Task: estimate the HSE06 result for Mg2CdZnSe4 (space group Pmm2).
Answer: E_form -1.11 eV per atom